formula  theory  remark  result
amorphous SbTe (atomic ratio Sb:Te = 59:41)  r2SCAN+rVV10  a learned potential made the glass  mass density 5.99 g/cc
amorphous GeSiSe (atomic ratio Ge:Si:Se = 43:17:40)  r2SCAN+rVV10  a learned potential made the glass  mass density 4.374 g/cc; E-modulus 42.553 GPa; average coordination number 3.183; avg. bond length 2.422 Å; energy of formation -0.091 eV/atom
amorphous Si₂₉.₄K₇.₈O₆₂.₈  r2SCAN+rVV10  a learned potential made the glass  mass density 2.30 g/cc
amorphous Ta₂₆.₃La₃.₂O₇₀.₅  r2SCAN+rVV10  a learned potential made the glass  mass density 7.32 g/cc
amorphous Ti₁₉.₇Si₉.₇Hf₄O₆₆.₇  r2SCAN+rVV10  a learned potential made the glass  mass density 4.033 g/cc; E-modulus 97.209 GPa; average cation coordination number 5.064; avg. bond length 1.878 Å; energy of formation -3.224 eV/atom
amorphous La40Al38Ge22 oxide  r2SCAN+rVV10  a learned potential made the glass  mass density 4.83 g/cc
amorphous ZrMo (atomic ratio Zr:Mo = 66:34)  r2SCAN  a learned potential made the glass  mass density 7.476 g/cc; average coordination number 12.596; avg. bond length 3.105 Å; energy of formation 0.141 eV/atom
amorphous Al₂₈.₂Ti₇.₅Mg₃.₅O₆₀.₈  r2SCAN+rVV10  a learned potential made the glass  mass density 3.306 g/cc; E-modulus 141.638 GPa; average cation coordination number 4.824; avg. bond length 1.857 Å; energy of formation -3.221 eV/atom
amorphous Zn60Ga20W20 oxide  r2SCAN+rVV10  a learned potential made the glass  mass density 6.00 g/cc
amorphous GeSeS (atomic ratio Ge:Se:S = 26:39:35)  r2SCAN+rVV10  a learned potential made the glass  mass density 3.442 g/cc; E-modulus 14.092 GPa; average coordination number 2.517; avg. bond length 2.297 Å; energy of formation -0.179 eV/atom
amorphous Hf₂₀.₃La₈Si₄.₉Al₁.₇O₆₅  r2SCAN+rVV10  a learned potential made the glass  mass density 7.36 g/cc
amorphous NiCuSi (atomic ratio Ni:Cu:Si = 75:17:8)  r2SCAN  a learned potential made the glass; some cells are partly ordered  mass density 8.66 g/cc